Computed values

1. PbCl2-type BaBrCl in Pnma, (101) surface, ending in Br over Ba: r²SCAN+rVV10 outer atoms move out from slab middle (Br) -0.10 Å
2. orthorhombic Sr2Ge in Pnma, (101) surface, ending in Sr over SrGe, from the bulk band edges: DFT (r2SCAN) electron affinity 1.7 eV
3. Sr3Al2P4 in C2/c, Li on Sr's site, site 4e at 0 0.1 0.25: DD-RSH-CAM transition level above valence band (+1/-1) 0.57 eV, transition level below conduction band (+1/-1) 1.61 eV
4. Ba2Hf3O8 in C2/m, F atom occupying an O lattice site, site 8j at 0.09 0.22 0.89: r²SCAN with HSE06 band edges (remark: further charges may be stable) emission width at 300 K (hole capture at charge 0) 0.70 eV
5. orthorhombic ZnSb in Pbca, Te on Sb's site: r²SCAN with HSE06 band edges transition level above valence band (+1/-1) 0.31 eV, transition level below conduction band (+1/-1) 0.31 eV
6. CaBi2O4 in C2/m, Cl on O's site, site 4i at 0.37 0 0.04: r²SCAN with HSE06 band edges (remark: further charges may be stable) unpaired electrons (charge +1) 0.00, unpaired electrons (charge 0) 1
7. CdSbS2Cl in Pnma, Te atom occupying a Sb lattice site: hybrid DFT (HSE06) (remark: further charges may be stable) transition level above valence band (+1/-1) 1.54 eV, transition level below conduction band (+1/-1) 0.87 eV
8. Na2ZnCl4 in Pnma, (100) facet, terminated by Na over 2 Cl: DFT (r2SCAN) outer atoms move out from slab middle (Na) -0.62 Å
9. MgO in Fm-3m, B on Mg's site next to Li on Mg's site: DFT (r2SCAN) (remark: at or just beyond a band edge in HSE06) transition level above valence band (-1/-2) 5.80 eV
10. Gd4B3C4 in P2/m: DFT (r2SCAN) energy of formation -0.5 eV per atom
11. BaLaAuTeSe2 in Cmcm, Er atom occupying a La lattice site, in the growth that favours it most: r²SCAN+rVV10 with HSE06 band edges formation energy with Fermi level at valence band top (charge 0) 0.33 eV
12. alpha-Al2O3 in R-3c, N on O's site next to Y on Al's site: hybrid DFT (HSE06) (remark: N_O–Y_Al(+4) may not be converged; the host may rearrange around N_O–Y_Al(+4)) binding energy (positive if they attract) (N_O(+3) + Y_Al(+1) → N_O–Y_Al(+4)) 0.83 eV
13. CaCuP4O12 in C2/c, (001) facet, terminated by 2 O over O, from the bulk band edges: hybrid DFT (HSE06) ionization potential 9.9 eV
14. L12 Cu3Ag, (110) facet, terminated by a half layer of Cu over CuAg: DFT (r2SCAN) surface energy 1.5 J/m²
15. Ga2O3, Mg migration by the vacancy mechanism, β-phase, on Ga's site, paired with a vacancy of Ga, charge -4: DFT (r2SCAN) (remark: The guest and the vacancy have formal charges of one sign, so they may repel, and be kept together only by the definition; this method missed its lab check) migration barrier (along [0 1 0]) 1.94 eV
16. Mg2SeS in R-3m, N atom occupying a Se lattice site, in the growth that favours it most: r²SCAN with HSE06 band edges (remark: further charges may be stable) formation energy with Fermi level in mid gap 0.92 eV